Computed values

[r2SCAN+rVV10] Sc2TeSe2(011) surface (space group Immm, orthorhombic): semilocal electron affinity χ = E_vac − E_C = 4.78 eV, E_vac − E_VBM (semilocal DFT) = 5.46 eV
[r2SCAN] Mn5Fe5Ga2 (space group C2/m, monoclinic): magnetic moment = 1.9 μB per atom